{"compound": "strontium magnesium oxide SrMgO2", "space_group": "Pnma, #62", "method": "DFT-r2SCAN", "gravimetric heat capacity at constant volume (298 K) [kJ/(kg K)]": 0.561}
{"compound": "zirconium oxide Zr3O", "space_group": "R-3c, #167", "method": "DFT-r2SCAN", "sum of the elastic compliance constants s11 and s12 at 0 K [1/TPa]": 3.98, "elastic compliance S13 at 0 K [1/TPa]": -1.56, "elastic compliance S33 at 0 K [1/TPa]": 5.57}
{"compound": "stannite CZSiS", "space_group": "I-42m, #121", "system": "evaluated at temperature T = 300 K", "method": "DFT-r2SCAN", "upper cut-off frequency enclosing 50% of the integrated spectral thermal conductivity κ(ω) for 100 nm grains [cm-1]": 54, "upper cut-off frequency enclosing 90% of the integrated spectral thermal conductivity κ(ω) for 100 nm grains [cm-1]": 98}
{"compound": "Cu2YLaO2Te2", "space_group": "P4mm, #99", "method": "r2SCAN with spin–orbit coupling", "conductivity-to-relaxation-time ratio (undoped, a direction, 900 K) [×10¹⁸ per Ω m s]": 0.0025, "undoped electrical conductivity over relaxation time along the c axis at 900 K [×10¹⁸ per Ω m s]": 0.0018}